Computed values

Crystal & Symmetry & Functional & Remark & Energy of mixing from Mg5Al3 and Mg5Zn3 in the Amm2 structure [meV/atom] \\
\hline
ordered Mg2.5Zn0.5Al & No. 38 & DFT-r2SCAN & doubtful & 11.90 \\